- bare Ru(0001) slab, reaction [C6H15O3Si]* + Ru(tmm)(CO)3 → [C6H15O3Si]Ru(tmm)(CO)2* + CO (Ru(tmm)(CO)3 = tricarbonyl(trimethylenemethane)ruthenium) at a full inhibitor layer of trimethoxy(propyl)silane (bound by Si(nPr)(OMe)3 → SiC6H15O3* + ½ H2; 1.9 per nm²), 1.57 nm² cell: optB88-vdW//r2SCAN+rVV10 (remark: not checked against measurements) reaction energy (from the separated reactants to the adsorbed products) 0.75 eV